Calculated properties

1. Tl2MoO6 in P-31m: vdW-DF-C09 V/N 13 Å3/atom
2. cubic barium titanate in Pm-3m: GGA-PBEsol cell length a 3.972 Å, volumetric mass density 6.181 g/cm^3, mean nearest-neighbour distance 2.150 Å, shortest Ti nearest-neighbour distance 1.986 Å, longest Ti–X distance (X = first-shell neighbor) 1.986 Å; vs experimental value: a = 3.98 Å (E2_1 (perovskite type)), density 6.02 g/cm³ (cubic)
3. lanthanum scandate in P3m1: WC average electron effective mass 1.02 m_0
4. GeSi3O8 in C2/m: MACE-MPA-0 (machine-learned potential) V/N 8 Å3/atom
5. NbMoN2 in P63/mmc, (0001) biaxial strain, ε = +1.5%: PET-OMAD-S (machine-learned potential) strain energy 8.759 meV per atom, half-trace of the in-plane stress tensor (compression negative) 9.017 GPa
6. SrCaTa2O6 in Imm2, -2.4% biaxial strain in the (001) plane: r²SCAN longest Sr–X distance (X = first-shell neighbor) 3.295 Å, out-of-plane strain ε⊥ for the (001) orientation 2.118 %
7. rock-salt zirconium nitride in Fm-3m: GGA-PBE formation energy from the elements -1.8 eV atom⁻¹; vs experimental value: formation enthalpy -365.5 kJ/mol (298 K)
8. Pb4IBr7 in Cm: r²SCAN V/N 38 Å3/atom
9. CaYSbS in P4/mmm: SevenNet-0 (machine-learned potential) arithmetic mean of the Voigt and Reuss shear moduli 24.67 GPa, E_VRH 63.97 GPa, elastic constant C11 83.34 GPa, elastic constant C12 53.16 GPa, elastic constant C13 21.30 GPa, elastic constant C33 112.9 GPa
10. Fe4Pt3Pd in Cmmm, +0.5% biaxial strain in the (010) plane: GGA-PBE cell length a 5.473 Å, lattice parameter b 10.85 Å, lattice parameter c 3.784 Å, volumetric mass density 13.52 g/cm^3, mean nearest-neighbour distance 2.699 Å, shortest Pd nearest-neighbour distance 2.706 Å
11. NbSnS2 in P63/mmc, at a pressure of 3 GPa: GGA-PBEsol theoretical bandgap 0.0 eV
12. Cu3In2AlO6 in P-3m1, (10-10) biaxial strain, ε = +1%: GGA-PBEsol lattice parameter c 17.51 Å, volumetric mass density 5.999 g/cm^3, mean nearest-neighbour distance 1.910 Å, shortest O nearest-neighbour distance 1.846 Å, longest O–X distance (X = first-shell neighbor) 2.039 Å, out-of-plane strain ε⊥ for the (10-10) orientation -1.044 %
13. Ti2TaNbRu4 in P4/mmm, uniaxial strain ε = -1% along [110]: PET-OMAD-S (machine-learned potential) strain energy 0.869 meV per atom, uniaxial stress (tension positive) -1.856 GPa
14. FeCoNi in I4mm, (100) biaxial strain, ε = +2%: GGA-PBE density of states within about 0.2 eV of the Fermi energy 1.099 states/eV per atom, average Fermi velocity 2.615 10⁵ m/s, spin polarization around the Fermi energy -70.66 %, largest on-site spin moment 2.660 μ_B, strain energy 7.475 meV per atom, half-trace of the in-plane stress tensor (compression negative) 5.993 GPa
15. GeSiN2O in Cm, -1.5% strain along [100], no Poisson relaxation: GGA-PBE mean nearest-neighbour distance 1.718 Å, shortest N nearest-neighbour distance 1.724 Å, longest N–X distance (X = first-shell neighbor) 1.849 Å
16. calcium digermanide in I4/mmm: MACE-MPA-0 (machine-learned potential) V/N 22 Å3/atom
17. TiTaNi2Al4 in Pmm2: SevenNet-0 (machine-learned potential) (remark: doubtful: it relaxed to a cell whose proportions differ from the given one's by over 8%) V/N 14 Å3/atom
18. Mg2CdZnSe4 in P4/mmm, (110) biaxial strain, ε = -0.75%: r²SCAN (remark: doubtful) density of states within about 0.2 eV of the Fermi energy 0.061 states/eV per atom
19. germanium selenide, 2D sheet: DFT-LDA theoretical bandgap 1.1 eV
20. PbSnCSe in R3m, at 2 GPa: GLLB-SC (remark: doubtful) orientationally averaged effective hole mass (harmonic average) 0.543 m_0
21. lanthanum lutetium oxide in P-3m1: MACE-MPA-0 (machine-learned potential) formation energy from the elements -3.6 eV atom⁻¹
22. NaTlO in P63mc, (0001) biaxial strain, ε = +1%: GW (G0W0@PBE) theoretical direct gap Eg,dir 2.079 eV
23. PdPtNi6 in Pmm2, FM spin arrangement: GGA-PBEsol density of states within about 0.2 eV of the Fermi energy 1.827 states/eV per atom, spin polarization around the Fermi energy -78.66 %, largest on-site spin moment 0.707 μ_B
24. Al2PAs in R3m: r²SCAN V/N 22 Å3/atom